We ran transition-state theory on r²SCAN+rVV10 on the etch step (*Si)SiF3 + H2O(g) → *SiH + SiF3(OH)(g) (H2O breaking the last Si-Si back bond; once the site has reacted with 2 HF) on Si(111):H with one H per top Si (1.15 nm² supercell) (remark: this method missed its lab check on barriers; a lower path may exist) and found that its log10 of the rate in s⁻¹ at which a free site reacts over the barrier with the gas at 1 Torr, 25 °C is -19.8, its log10 of the rate in s⁻¹ at which a free site reacts over the barrier with the gas at 1 Torr, 250 °C is -10.3, its log10 of the rate in s⁻¹ at which a free site reacts over the barrier with the gas at 1 Torr, 600 °C is -5.2, its log10 of the surface reaction rate constant in s⁻¹ at 25 °C, from the adsorbed state is -13.7 and its log10 of the surface reaction rate constant in s⁻¹ at 250 °C, from the adsorbed state is -3.2.